DFT results

r2SCAN+rVV10//rev-vdW-DF2 predicts that the decomposition of HCOOH* to CHOH* + O* on the (10-15) surface of ruthenium precovered with ethylbenzene at 1.8 molecules per square nanometer (1.69 nm² cell, PhEt: ethylbenzene) (remark: the same calculation in rev-vdW-DF2 missed its lab check on clean surfaces' barriers; an adsorbed state may be short-lived) has an activation barrier relative to the adsorbed reactant of 0.81 eV.

optB88-vdW//rev-vdW-DF2 predicts that the reaction Rh(acac)(cod)* → Rh(cod)* + acac* on Rh(211) precovered with 11.2 B per nm² (1.78 nm² cell, acac: acetylacetonate, cod: 1,5-cyclooctadiene) (remark: the same calculation in rev-vdW-DF2 missed its lab check on clean surfaces' barriers; the surface itself rearranges) has an activation barrier relative to the adsorbed reactant of 0.46 eV.

RPBE//rev-vdW-DF2 gives the reaction Ir(C2H4)2(acac)* → Ir(C2H4)(acac)* + C2H4* on Ir(211) precovered with 7.7 O per nm² (1.82 nm² cell, acac: acetylacetonate) (remark: DFT didn't follow the whole path; the reactant is unbound in this method, so this means little) an activation barrier relative to the adsorbed reactant of 1.13 eV.

RPBE//rev-vdW-DF2 predicts that HCOOH* → HCO* + OH* on N(CH3)2-precovered Mo(110) (2.7 N(CH3)2/nm²) (1.12 nm² cell) has an activation barrier relative to the adsorbed reactant of 0.16 eV, a reverse barrier referenced to the products adsorbed separately of 1.69 eV and an E_TS(covered) − E_TS(clean), both relative to the gas phase of 0.18 eV.